Crystal	Space group	Theory	Result
sodium tungsten oxide NaWO3	#204	r²SCAN	bulk modulus 157 GPa
hafnium indium gallium boride Hf3InGaB3	#150	r²SCAN	bulk modulus 148 GPa
Mg2Si2As3P	C2	G0W0 with spin-orbit coupling	calculated Eg 2.11 eV
Hf2In2C	R-3m	r²SCAN	cell volume per atom 19.4 Å³ per atom
tungsten oxide WO3	#147	r²SCAN	net spin moment 0.00 μB/atom
ruthenium bismuth antimonide Ru3BiSb5	#7	r²SCAN+rVV10	net spin moment 0.00 μB/atom
Cu7 Hg1 I7 Te1	#160	r²SCAN	rigidity modulus 14 GPa; tensile modulus 37 GPa
BaThSiO5	P21/c	HSE	calculated Eg 5.85 eV